{"compound": "Tl2LaMnBr8", "space_group": "#2", "method": "r2SCAN+U+rVV10", "heat of formation [eV/atom]": -1.32}
{"compound": "Rb3MgHg2F9", "space_group": "#164", "method": "r2SCAN", "average Bader charge of Rb [e]": 0.91, "average Bader charge of Mg [e]": 1.79, "average Bader charge of Hg [e]": 1.32, "average Bader charge of F [e]": -0.80}
{"compound": "LaInAs", "space_group": "#129", "method": "r2SCAN+rVV10", "nearest-neighbour bond length d(In–As) [angstrom]": 2.67, "nearest-neighbour bond length d(La–As) [angstrom]": 3.01}
{"compound": "TaPd15Sn4", "space_group": "#123", "method": "r2SCAN", "optical dielectric constant (real part, 633 nm)": -8.5, "ε2 at 633 nm": 35}